Simulation summary

[optB88-vdW] GeSiO₄ (Pmn2₁), neutral Si on the Ge site, 48-atom supercell, referenced to the pure elements (remark: doubtful: it includes the strain energy of another functional's geometry): formation enthalpy = -3.83 eV